According to r²SCAN, interstitial helium (Heᵢ) diffusion in orthorhombic TiSi₂ (Cmcm, orthorhombic) (at the top of the highest barrier on the 3D diffusion pathway, 4 Si and 1 Ti neighboring He) has a lower vibrational energy ħω of He perpendicular to the migration path (host atoms fixed) of 81 meV and a ħω of He (stiffer of two modes perpendicular to the path, fixed host) of 84 meV.
At the r²SCAN level, He migration by the interstitial mechanism in Ti5Si3 (P63/mcm) (at the highest saddle for diffusion in three dimensions, He next to 1 Ti and 2 Si) shows a lower vibrational energy ħω of He perpendicular to the migration path (host atoms fixed) of 97 meV and a ħω of He (stiffer of two modes perpendicular to the path, fixed host) of 109 meV.
At the r²SCAN level, He bound to the Rh vacancy in cubic RhAl (Pm3̄m, cubic) (He coordination: 8 Al + 6 Rh) shows a He LVM energy (lowest of 3 modes, fixed host) of 64 meV, a He LVM energy (middle of 3 modes, fixed host) of 64 meV and a vibrational quantum hν of He in a rigid host (stiffest of three modes) of 64 meV.